DFT results

compound; space group; system; functional; result
Bi1 Lu2 O2; -; film, in (101) orientation,, approximately 7 Å thick, indexed in the ordered unit cell, with La on the outermost Lu sites; PBEsol; "avg. NN distance rNN 2.400 Å; distance between the outermost atomic planes 6.014 Å; distance from a substituted site to the nearest host atom in the film 2.213 Å"
orthorhombic Br1 Po1 Sc1; Pmmn; freestanding sheet, 1-layer slab; HSE06+D3; "avg. NN distance rNN 2.780 Å; distance between the outermost atomic planes 5.790 Å; lattice constant a 3.995 Å; b-axis length 5.992 Å"
Ca2 Ga6 Y1; -; film, in (10-10) orientation,, thickness ≈ 13 Å, indexed as {11-20} in the underlying hexagonal cell, Sc substituted for the outermost Ca; PBEsol; "avg. NN distance rNN 2.712 Å; distance between the outermost atomic planes 11.20 Å; distance from a substituted site to the nearest host atom in the film 2.970 Å"
trigonal Co2 Cu1 Ni2; P-3m1; (10-10)-oriented surface, film thickness 6.4 Å; PBEsol; "avg. NN distance rNN 2.360 Å; film thickness t from the outermost nuclear positions 5.397 Å; minimum distance between any two atoms 2.286 Å"
monoclinic As1 Sc5 Se5; C2/m; (100)-oriented surface, film thickness 5.7 Å; r2SCAN; "avg. NN distance rNN 2.641 Å; film thickness t from the outermost nuclear positions 4.154 Å; minimum distance between any two atoms 2.549 Å"
tetragonal La1 N1 Rh2 Si2; I4/mmm; (100)-oriented surface, film thickness 8.0 Å; r2SCAN; "avg. NN distance rNN 2.070 Å; film thickness t from the outermost nuclear positions 6.242 Å; minimum distance between any two atoms 1.754 Å"
monoclinic Ca2 Cu9 Sr1; C2/m; (100)-oriented surface, film thickness 4.2 Å; r2SCAN; "avg. NN distance rNN 2.553 Å; film thickness t from the outermost nuclear positions 3.065 Å; minimum distance between any two atoms 2.401 Å"
cubic F6 Na1 Re1; Fm-3m; (110)-oriented surface, film thickness 8.9 Å; r2SCAN; "avg. NN distance rNN 1.928 Å; film thickness t from the outermost nuclear positions 8.528 Å; minimum distance between any two atoms 1.845 Å"
tetragonal Ag1 Mg1 Sr6; I4/mmm; (100)-oriented surface, film thickness 14.3 Å; r2SCAN; "avg. NN distance rNN 3.597 Å; film thickness t from the outermost nuclear positions 11.81 Å; minimum distance between any two atoms 3.177 Å"
cubic Al1 Ni1 Pd1 Rh1; F-43m; (110)-oriented surface, film thickness 6.3 Å; PBEsol; "avg. NN distance rNN 2.503 Å; film thickness t from the outermost nuclear positions 4.261 Å; minimum distance between any two atoms 2.460 Å"
tetragonal Ga2 Mo2 Ti1; P4/mbm; (100)-oriented surface, film thickness 6.7 Å; r2SCAN; "avg. NN distance rNN 2.555 Å; film thickness t from the outermost nuclear positions 5.454 Å; minimum distance between any two atoms 2.542 Å"
Zn2Cr3O8; C2/m; (100) surface, 14.2 Å film; r2SCAN; "avg. NN distance rNN 1.859 Å; film thickness t from the outermost nuclear positions 12.29 Å; minimum distance between any two atoms 1.809 Å"